First-principles data

According to mBEEF, AgTi (space group Cmme) (on the lattice of MgTi) has a DOS near E_F (about ±0.2 eV) of 0.854 states/eV per atom and an average Fermi velocity of 2.329 10⁵ m/s. According to LDA, K2TlGaSe6 (space group Cm, no. 8) (remark: doubtful: it includes the strain energy of another functional's geometry) has a formation energy per atom of -0.4 eV atom⁻¹. At the HSE06 level, CuAl5 (space group C2/m) shows a DOS near E_F (about ±0.2 eV) of 0.360 states/eV per atom. At the PBEsol level, L11 PtCu (under biaxial strain of +4.5% in the (11-20) plane) (remark: without LO-TO splitting) shows a top zone-centre optical mode of 191 1/cm.